* TiS$_3$ in P2$_1$/m, (10-3) surface plane: r²SCAN+D4 surface energy 0.3 J/m²
* RuP$_3$ in P-1: a calculation of effective masses (r²SCAN on HSE06's structure, without spin-orbit coupling) abs(E$_c$↑ − E$_c$↓) 0.00 eV, vertical energy gap from the conduction band edge to the next band up 0.51 eV, smallest energy separation to the next band among states near the valence band maximum 0.18 eV, m$_h$* along the lightest direction 0.75 mₑ, hole effective mass in the heaviest direction 5.74 mₑ, depth of the highest opposite-spin valence state below the valence band maximum 0.00 eV